- the aqueous cleavage of the Si-Si bond of Si(SiH3)2(OH)-SiH3 (a cluster model of silicon) by NH3, 3 further explicit waters, etchant at 1 mol/L, an alternative to the lowest path found, direct path with no adduct: DLPNO-CCSD(T)/CBS//B3LYP-D4 plus ωB97M-V/SMD solvation (remark: this method missed its lab check) overall free-energy barrier ΔG‡ (25 °C, largest climb from the reactants or any earlier minimum) 133.5 kJ/mol
- reaction in which peracetic acid oxidizes the Ge–Si bond of the SiGe model cluster Ge(SiH3)(OH)F–SiH3 in water, microsolvated by 3 additional H2O, etchant at 1 M, multistep oxidative route, not the lowest identified: PBE0-D3(BJ)/SMD//B3LYP-D4 (remark: this method missed its lab check; ωB97M-V's barriers for Ge and SiGe are far above those from measured etch rates) overall free-energy barrier ΔG‡ (25 °C, largest climb from the reactants or any earlier minimum) 74.7 kJ/mol
- nucleophilic cleavage by F⁻ of the Si–N bond in the Si(OH)3-NHSiH3 cluster model of Si3N4 in aqueous media, 1 M etchant, 4 more waters treated explicitly, associative channel: LC-ωPBE-D3(BJ)/SMD//B3LYP-D4 (remark: this method missed its lab check; ωB97M-V's Si-N barriers are far below those from measured etch rates) overall free-energy barrier ΔG‡ (25 °C, largest climb from the reactants or any earlier minimum) 61.6 kJ/mol, log10 of the reaction rate per bond in 1/s from the Eyring equation at 25 °C with 1 M etchant 2.0
- Ge-Ge bond cleavage by F⁻ in the germanium cluster model GeH2(GeH3)-GeH3 in water, 1 M etchant, +4 explicit H2O, direct reaction, no adduct formed: LC-ωPBE-D3(BJ)/SMD//B3LYP-D4 (remark: this method missed its lab check; ωB97M-V's barriers for Ge and SiGe are far above those from measured etch rates) overall free-energy barrier ΔG‡ (25 °C, largest climb from the reactants or any earlier minimum) 166.6 kJ/mol, log10 of the reaction rate per bond in 1/s from the Eyring equation at 25 °C with 1 M etchant -16.4
- the aqueous cleavage of the Si-Si bond of SiHF-Si on an edge of a ten-atom cage cut from silicon and capped with H, as on a (100) face (a cluster model of silicon) by NH2O⁻, 3 further explicit waters, etchant at 1 mol/L, an alternative to the lowest path found, associative path: ωB97M-V/C-PCM//B3LYP-D4 (remark: this method missed its lab check; rough, as a constrained structure stands in for a saddle) overall free-energy barrier ΔG‡ (25 °C, largest climb from the reactants or any earlier minimum) 75.6 kJ/mol
- aqueous cleavage of the Si-O bond of SiF-O at a corner of the cube Si8O12, whose other corners bear H (a cluster model of SiO2) by HF2⁻, 1 M etchant, 3 more waters treated explicitly, associative channel: r2SCAN-D4/SMD//B3LYP-D4 (remark: this method missed its lab check) overall free-energy barrier ΔG‡ (25 °C, largest climb from the reactants or any earlier minimum) 42.3 kJ/mol, log10 of the reaction rate per bond in 1/s from the Eyring equation at 25 °C with 1 M etchant 5.4
- aqueous In-Sb scission with HF as the etching species (InCl2(H2O)-SbH2 cluster for InSb), 3 additional explicit water molecules, 1 M etchant, alternative to the lowest pathway found, incoming group binds to the metal first: ωB97M-V/C-PCM//B3LYP-D4 (remark: this method missed its lab check; the vibrations don't confirm a saddle; the metal has fewer neighbors than in many solids, so may react far more easily than its film; the metal may hold too few waters; ωB97M-V's barriers on metals are below measured ones) overall free-energy barrier ΔG‡ (25 °C, largest climb from the reactants or any earlier minimum) 100.7 kJ/mol
- Si–Ge bond scission in aqueous SiH(GeH3)2-GeH3, a molecular model of SiGe, by H2O with the aid of NH3, 3 additional explicit water molecules, 1 M etchant, associative pathway, not the lowest path found: r2SCAN-D4/SMD//B3LYP-D4 (remark: this method missed its lab check; rough, as a constrained structure stands in for a saddle; a structure keeps a stray imaginary mode; ωB97M-V's barriers for Ge and SiGe are far above those from measured etch rates) overall free-energy barrier ΔG‡ (25 °C, largest climb from the reactants or any earlier minimum) 87.3 kJ/mol
- H2O2-mediated Al-N cleavage of cluster AlF2(H2O)-NHAl(OH)2(H2O) (modelling AlN) in aqueous solution, O-O bond kept, 3 additional explicit water molecules, 1 M etchant, alternative to the lowest pathway found, incoming group binds to the metal first: ωB97M-V/C-PCM//B3LYP-D4 (remark: this method missed its lab check; rough, as a constrained structure stands in for a saddle; the metal has fewer neighbors than in many solids, so may react far more easily than its film; the metal may hold too few waters; ωB97M-V's barriers on metals are below measured ones; forms with a further bridge, which can be much lower, were left out) overall free-energy barrier ΔG‡ (25 °C, largest climb from the reactants or any earlier minimum) 65.1 kJ/mol
- aqueous Zr-O scission with HF as the etching species (Zr(OH)F2-OZr(OH)3 cluster for ZrO2), 3 extra explicit H2O, [etchant] = 1 M, incoming ligand coordinates to the metal first: LC-ωPBE-D3(BJ)/SMD//B3LYP-D4 (remark: this method missed its lab check; the metal has fewer neighbors than in many solids, so may react far more easily than its film; the metal may hold too few waters; ωB97M-V's barriers on metals are below measured ones; forms with a further bridge, which can be much lower, were left out) overall free-energy barrier ΔG‡ (25 °C, largest climb from the reactants or any earlier minimum) 55.1 kJ/mol, log10 of the reaction rate per bond in 1/s from the Eyring equation at 25 °C with 1 M etchant 3.1
- scission of the Sn-O linkage in Sn(OH)3-OIn(OH)2(H2O), a cluster model for an oxide containing In, Ga, Zn or Sn such as IGZO or ITO, by H3PO4 in water, 3 additional explicit water molecules, 1 M etchant, alternative to the lowest pathway found, incoming group binds to the metal first: PBE0-D3(BJ)/SMD//B3LYP-D4 (remark: this method missed its lab check; the metal has fewer neighbors than in many solids, so may react far more easily than its film; the metal may hold too few waters; ωB97M-V's barriers on metals are below measured ones; forms with a further bridge, which can be much lower, were left out) overall free-energy barrier ΔG‡ (25 °C, largest climb from the reactants or any earlier minimum) 60.4 kJ/mol
- the aqueous cleavage of the Si-O bond of Si(NH2)3-OSiH3 (a cluster model of silicon oxynitride) by H3PO4 with H3O⁺, 3 further explicit waters, etchant at 1 mol/L, its parts already together, associative path: ωB97M-V/C-PCM//B3LYP-D4 (remark: this method missed its lab check; probably overstates the barrier, as another protonated group would leave first) overall free-energy barrier ΔG‡ (25 °C, largest climb from the reactants or any earlier minimum) 84.6 kJ/mol, log10 of the per-bond transition state theory rate in s⁻¹ at 25 °C with 1 M preformed etchant complex -2.0
- the aqueous cleavage of the Si-F bond of Si(OH)3-F by water, 2 further explicit waters, in pure water, associative path: DLPNO-CCSD(T)/CBS//B3LYP-D4 plus ωB97M-V/SMD solvation (remark: this method missed its lab check) overall free-energy barrier ΔG‡ (25 °C, largest climb from the reactants or any earlier minimum) 91.5 kJ/mol, decadic logarithm of the Eyring–Polanyi rate per bond in s⁻¹ at 25 °C in neat water -3.2
- wet-etch step in which aqueous HF2⁻ breaks the Mo-O bond of the MoO3 cluster model MoO2(OH)-OMoO2OH, 3 additional explicit water molecules, 1 M etchant, alternative to the lowest pathway found, incoming group binds to the metal first: ωB97M-V/C-PCM//B3LYP-D4 (remark: this method missed its lab check; the metal has fewer neighbors than in many solids, so may react far more easily than its film; the metal may hold too few waters; ωB97M-V's barriers on metals are below measured ones; forms with a further bridge, which can be much lower, were left out) overall free-energy barrier ΔG‡ (25 °C, largest climb from the reactants or any earlier minimum) 45.5 kJ/mol
- breaking of the silicon-silicon bond in SiF3-SiH3 (a molecular model of silicon) by the NH2O⁻ ion in water, 1 M etchant, 3 more waters treated explicitly, associative channel: ωB97M-V/C-PCM//B3LYP-D4 (remark: this method missed its lab check) overall free-energy barrier ΔG‡ (25 °C, largest climb from the reactants or any earlier minimum) 44.9 kJ/mol, log10 of the reaction rate per bond in 1/s from the Eyring equation at 25 °C with 1 M etchant 4.9
- Si–H oxidation in Si(SiH3)(OH)2–H (Si model cluster) by ClO⁻(aq), 3 more waters included explicitly, 1 mol dm⁻³ etchant, oxidation proceeds stepwise: r2SCAN-D4/SMD//B3LYP-D4 (remark: this method missed its lab check; only the oxidant's O transfer was searched, and its Cl transfer may be much faster) overall free-energy barrier ΔG‡ (25 °C, largest climb from the reactants or any earlier minimum) 26.8 kJ/mol, log10 of the reaction rate per bond in 1/s from the Eyring equation at 25 °C with 1 M etchant 8.1
- Si-Si bond of SiH(OH)-Si on an edge of an H-terminated ten-atom silicon cluster (a (100) surface model), oxidized by H2O2 in the presence of NH3 in water, 3 additional explicit water molecules, 1 M preassociated etchant, stepwise oxidation: ωB97M-V/C-PCM//B3LYP-D4 (remark: this method missed its lab check) overall free-energy barrier ΔG‡ (25 °C, largest climb from the reactants or any earlier minimum) 56.2 kJ/mol, log10 of the per-bond transition state theory rate in s⁻¹ at 25 °C with 1 M preformed etchant complex 2.9
- In-N bond breaking by acid hydrolysis (H3O⁺, aqueous) in the InCl2(H2O)-NHIn(OH)2(H2O) cluster model of InN, hydrolysis in 1 M etchant with 3 extra explicit solvent waters: ωB97M-V/C-PCM//B3LYP-D4 (remark: this method missed its lab check; the metal has fewer neighbors than in many solids, so may react far more easily than its film; the metal may hold too few waters; ωB97M-V's barriers on metals are below measured ones; forms with a further bridge, which can be much lower, were left out) overall free-energy barrier ΔG‡ (25 °C, largest climb from the reactants or any earlier minimum) 74.8 kJ/mol, log10 of the reaction rate per bond in 1/s from the Eyring equation at 25 °C with 1 M etchant -0.3
- aqueous cleavage of the Si-Si bond of SiH(OSiH3)2-SiH3 (a cluster model of silicon's native oxide) by HF2⁻ with NH4⁺, reactants plus 3 explicit H2O, preformed etchant complex conc. 1 M, associative mechanism, alt. to lowest path found: r2SCAN-D4/SMD//B3LYP-D4 (remark: this method missed its lab check) overall free-energy barrier ΔG‡ (25 °C, largest climb from the reactants or any earlier minimum) 74.4 kJ/mol
- wet-etch step hydrolysing the Si-H bond of Si(GeH3)3-H (SiGe cluster model) with water and assisting NH3, 1 M etchant, 3 more waters treated explicitly, associative channel: ωB97M-V/SMD//B3LYP-D4 (remark: this method missed its lab check) overall free-energy barrier ΔG‡ (25 °C, largest climb from the reactants or any earlier minimum) 108.3 kJ/mol, log10 of the reaction rate per bond in 1/s from the Eyring equation at 25 °C with 1 M etchant -6.2, per-bond log_10(k_TST/L mol⁻¹ s⁻¹) at 25 °C in the dilute limit -6.2
- breaking of the Ge-O bond in a cluster model of GeO2, Ge(OH)3-OGe(OH)3, on reaction with F⁻ in the aqueous phase, 1 M etchant, 4 more waters treated explicitly, associative channel: PBE0-D3(BJ)/SMD//B3LYP-D4 (remark: this method missed its lab check) overall free-energy barrier ΔG‡ (25 °C, largest climb from the reactants or any earlier minimum) 57.6 kJ/mol, log10 of the reaction rate per bond in 1/s from the Eyring equation at 25 °C with 1 M etchant 2.7
- oxidation of the Si-H bond of Si(SiH3)F2-H by H2O2 in NH3-containing aqueous solution, Si(SiH3)F2-H modelling Si, 3 additional explicit water molecules, 1 M preassociated etchant, stepwise oxidation: r2SCAN-D4/SMD//B3LYP-D4 (remark: this method missed its lab check) Gibbs free energy of activation ΔG‡ at 25 °C for the greatest climb from the reactants or any previously reached minimum (whether or not on the path) 46.3 kJ/mol, log10 of the per-bond transition state theory rate in s⁻¹ at 25 °C with 1 M preformed etchant complex 4.7
- the aqueous cleavage of the Si-N bond of Si(OSiH3)3-NHSiH3 (a cluster model of silicon oxynitride) by HF2⁻ with NH4⁺, 3 further explicit waters, etchant at 1 mol/L, its parts already together, associative path: r2SCAN-D4/SMD//B3LYP-D4 (remark: this method missed its lab check; ωB97M-V's Si-N barriers are far below those from measured etch rates) overall free-energy barrier ΔG‡ (25 °C, largest climb from the reactants or any earlier minimum) 45.6 kJ/mol, log10 of the per-bond transition state theory rate in s⁻¹ at 25 °C with 1 M preformed etchant complex 4.8
- Si–O bond cleavage in the silicon oxynitride cluster model Si(OH)3-OSi(NH2)3 by HF in aqueous solution, 1 M etchant, 3 more waters treated explicitly, associative channel: LC-ωPBE-D3(BJ)/SMD//B3LYP-D4 (remark: this method missed its lab check) overall free-energy barrier ΔG‡ (25 °C, largest climb from the reactants or any earlier minimum) 49.9 kJ/mol, log10 of the reaction rate per bond in 1/s from the Eyring equation at 25 °C with 1 M etchant 4.0